Calculated properties

Q: What does rVV10 give for a 2D slab of trigonal HfW₂O₈ (P3̄m1) (number of layers: 1)?
A: The valence band maximum below the vacuum level is 9.01 eV.

Task: estimate the HSE06 result for the (100) orthorhombic GeO₂ surface (Pnma) (4.8 Å thick film).
Answer: valence band maximum below the vacuum level 8.50 eV

Task: estimate the r2SCAN result for the (100) orthorhombic HfSnGe₂O₈ surface (Imm2) (9.8 Å thick film).
Answer: valence band maximum below the vacuum level 7.39 eV

Q: What does AM05 give for the (112̄0) hexagonal LiSrP surface (P6₃/mmc) (8.7 Å thick film)?
A: The valence band maximum below the vacuum level is 2.78 eV.

Q: What does HSE06 give for the (100) monoclinic K₂MgGeS₄ surface (C2) (7.1 Å thick film)?
A: The valence band maximum below the vacuum level is 5.33 eV.

Task: estimate the HSE06 result for the (001) monoclinic SrAl₂TiO₆ surface (C2/c) (8.3 Å thick film).
Answer: valence band maximum below the vacuum level 6.97 eV

Q: What does HSE06+D3 give for a 2D slab of rhombohedral SrS₂O₆ (R3) (number of layers: 1)?
A: The valence band maximum below the vacuum level is 9.10 eV.

Task: estimate the TASK result for the (11-20) surface of BaMgAsH (P3m1) (4.5 Å film).
Answer: valence band maximum below the vacuum level 3.22 eV